Y2SbTe (Imma) | MACE-MPA-0 (machine-learned potential) | transverse speed of sound in a polycrystal: 2.267 km/s | elastic Debye temperature: 242.7 K
Co3CuSe4S4 (C2/m, #12) | PBEsol+DMFT | calculated band gap: 0.00 eV